DFT results

SevenNet-0 (machine-learned potential) gives MoPd4 [R-3m] (+0.75% biaxial strain in the (0001) plane) (remark: without LO-TO splitting) an ω_max(Γ) of 243 cm^-1.

HSE12s gives LiPdP [F-43m, no. 216] an electronic density of states near the Fermi level (within about 0.2 eV) of 0.432 states/eV per atom and an average Fermi velocity of 8.719 10⁵ m/s.

PET-OMat-S (machine-learned potential) predicts that Zr2Cu3Ga [R-3m] has a volume of 16 Å3/atom.

vdW-DF2 predicts that Cd2SPo [I-42d] has a volume of 35 Å3/atom.

MACE-MPA-0 (machine-learned potential) gives AuIrO2 [P63/mmc] a volume of 13 Å3/atom.

r2SCAN+D3(BJ) predicts that AsOF [P-1, no. 2] (2 GPa) has a lattice parameter a of 4.044 Å, a lattice constant b of 4.553 Å, a cell length c of 4.933 Å, a mass density of 4.372 g/cm³, a mean nearest-neighbour (NN) spacing of 1.781 Å and a minimum distance from F to its nearest neighbors of 1.776 Å.

rVV10 gives ZrTa₃Si₃GeTe₄ [Cm, no. 8] a volume of 22 Å3/atom.

r²SCAN gives Rb₂TaCl₆ [Fm-3m, no. 225] an electronic density of states near the Fermi level (within about 0.2 eV) of 1.094 states/eV per atom.

PBEsol+DMFT gives CrWSi₄ [F222, no. 22] a largest long-lived d-shell local moment in the paramagnetic state of 0.106 μ_B, a largest instantaneous d-shell magnetic moment of 1.860 μ_B and a quasiparticle mass enhancement of 1.129.

HSE06 predicts that SrSn₂Bi [P4/mmm, no. 123] has an elastic stiffness constant C33 of 59.60 GPa, an elastic stiffness constant C44 of 19.31 GPa, a Poisson's ratio (Voigt–Reuss–Hill average) of 0.320, a polycrystalline longitudinal elastic wave velocity v_l of 2.986 km s⁻¹, a transverse acoustic velocity v_T in polycrystalline form of 1.536 km s⁻¹ and a Debye temperature from elastic constants of 165.2 K.

PBEsol gives sodium zirconate [C2/c, no. 15] a lowest q = 0 optical phonon frequency ν_opt (minus sign if imaginary) of 114.4 cm^-1, a mean clamped-ion dielectric constant of 3.070 and a long-wavelength index of refraction (isotropic average) of 1.752. Experiment gives it a refractive index of 1.8 (at 589 nm, greatest principal value).

PBEsol gives LuCuSn [P63mc] a volume of 20 Å3/atom.

PBEsol predicts that MgY₃N [Pmmm, no. 47] has an intrinsic resistivity at 300 K of 39 uOhm cm.

r²SCAN predicts that Ti3N2O3 [Cmcm] has a lowest q = 0 optical phonon frequency ν_opt (minus sign if imaginary) of 128.1 cm^-1, a κ_l,avg (300 K) of 9.961 W/m·K and an average lattice thermal conductivity of the isotopically pure crystal at 300 K of 9.993 W/m·K.

LDA predicts that SnIn₄Te₇ [P-3m1, no. 164] (remark: without LO-TO splitting) has an ω_max(Γ) of 151 cm^-1.

PBEsol gives AgZnSbO₄ [I-4, no. 82] an E_f of -1.0 eV atom⁻¹.

PBEsol gives Cs₅RbAu₂Br₄ [C2, no. 5] (remark: doubtful) an electron effective mass of 0.58 m_e.

r2SCAN+D3(BJ) gives HfPt3S6Se2 [P3m1] a volume of 20 Å3/atom.

HSE06 predicts that YNi₂Ge [R-3m, no. 166] (remark: without LO-TO splitting) has an ω_max(Γ) of 259 cm^-1.

r²SCAN gives stannite Cu₂HgSnTe₄ a lattice parameter a of 6.259 Å, a cell length c of 12.36 Å, a mass density of 6.561 g/cm³ and a mean nearest-neighbour (NN) spacing of 2.643 Å. As measured, Cu2HgSnTe4 (I-42m) has a = 6.162 Å (tetragonal) and a density of 6.81 g/cm³ (tetragonal, calculated from X-ray cell).

N12 gives Pd2PtCu [P4/mmm] an elastic stiffness constant C13 of 165.8 GPa, an elastic stiffness constant C33 of 214.9 GPa, an elastic stiffness constant C44 of 85.86 GPa, a Poisson's ratio (Voigt–Reuss–Hill average) of 0.360, a polycrystalline longitudinal elastic wave velocity v_l of 4.380 km s⁻¹ and a transverse acoustic velocity v_T in polycrystalline form of 2.049 km s⁻¹.

LAK gives HfNiAg [I4mm, no. 107] an E_f of -0.1 eV atom⁻¹.

vdW-DF2 predicts that NaBaScWO6 [F-43m] has an E_f of -3.1 eV atom⁻¹.

PBEsol gives irarsite (IrAsS) [P213] a static relative permittivity of 19.